Q: What does HSE06 give for an interstitial O atom (O(i)) in wurtzite AlN (space group P6_3mc, No. 186) (q = +1, 1 unpaired spin)?
A: The distance from O to N (the 2nd nearest N) is 2.50 Å and the stretching force constant between O and N (the 2nd nearest N) is 3.8 eV/Å².